crystal, system, functional, remark, result
F on O's site in amorphous Ga-Zn oxide (Ga:Zn = 1:2), mean over sites, hybrid DFT (HSE06), a learned potential made the glass; not checked against measurements, "ΔE_rxn of O vacancy filling (½F₂ reference, charge 0 → +1, EF = EC, negative when favored) -4.09 eV; ΔE_rxn of O vacancy filling (½F₂ reference, charge +2 → +1, EF = EC, negative when favored) -5.05 eV"
substitutional F at the O site in a-InGaZnO with In:Ga:Zn = 1:1:2, "first coordination shell of the O site before defect formation: In 2.04 Å, Zn 2.07 Å, Zn 2.10 Å, In 2.17 Å", DFT (r2SCAN), a learned potential made the glass; not checked against measurements; one site in one model, "ΔE_rxn of O vacancy filling (½F₂ reference, charge 0 → +1, EF = EC, negative when favored) -4.27 eV"
Cl dopant at the O site of amorphous In-Ga-O with cation ratio In:Ga = 1:1, "first shell of the O site before the defect is introduced: Ga at 1.83 Å, In at 2.09 and 2.10 Å", DFT (r2SCAN), a learned potential made the glass; not checked against measurements; one site in one model; includes a lasting rearrangement of the glass, "ΔE_rxn of O vacancy filling (½Cl₂ reference, charge 0 → +1, EF = EC, negative when favored) -2.90 eV; ΔE_rxn of O vacancy filling (½Cl₂ reference, charge +2 → +1, EF = EC, negative when favored) -1.87 eV"
F dopant at the O site of amorphous Ga-Zn-O with cation ratio Ga:Zn = 2:1, "O site, first coordination shell in the undefected structure: 2 Ga (1.83, 1.84 Å) + 1 Zn (2.02 Å)", HSE06 (relaxed in HSE06), a learned potential made the glass; not checked against measurements; one site in one model, "ΔE_rxn of O vacancy filling (½F₂ reference, charge 0 → +1, EF = EC, negative when favored) -3.88 eV"
F dopant at the O site of amorphous Ga-Zn-O with cation ratio Ga:Zn = 5:1, "in place of an O atom that was bonded to two Ga (1.90, 1.92 Å) and two Zn (2.01, 2.12 Å)", HISS, a learned potential made the glass; not checked against measurements; one site in one model; includes a lasting rearrangement of the glass, "ΔE_rxn of O vacancy filling (½F₂ reference, charge 0 → +1, EF = EC, negative when favored) -4.28 eV; ΔE_rxn of O vacancy filling (½F₂ reference, charge +2 → +1, EF = EC, negative when favored) -6.86 eV"